DFT results

Compound & Symmetry & Functional & Calculated ΔEg (smallest vertical gap minus band gap, GLLB-SC) [eV] \\
\hline
MgCdInAsSe2 & P3m1 & GLLB-SC & 0.00 \\